Computed values

According to PET-OMAD-S (machine-learned potential), ordered MgIn1.5Al0.5O4 (R-3m, no. 166) has an incompressibility of 144 GPa.